[PBEsol] TaVN2 (P-6): V/N = 10 Å³/atom
[SevenNet-0 (machine-learned potential)] LaCaAlTiO6 (F-43m): incompressibility = 183 GPa